First-principles data

formula; system; theory; remark; initial-state gallium 1s core-electron binding energy minus its mean value in the film without defects [eV]; Ga 1s binding energy shift in the initial-state approximation, relative to the same atom without the defect [eV]
a-InGaZnO4 cooled at a rate of 270 × 10¹² K/s; "Ga atom (neighbours O at 1.84, 1.86, 2.09 and 2.16 Å; H at 1.66 Å; nearest metal In at 3.03 Å; 1.66 Å from the defect) at an O vacancy holding one H (charge +1; as H on metal; the missing O was bonded to 2 In and 1 Ga; nearest metals Ga at 1.9 Å, In at 2.3 Å, In at 2.6 Å, Zn at 2.8 Å and In at 3.1 Å)"; r2SCAN meta-GGA; "not checked against measurements; a learned potential made the glass; without the cell's charged background, about 0.2 eV higher per unit of positive charge; with the core hole its sign may differ"; 0.72; 0.41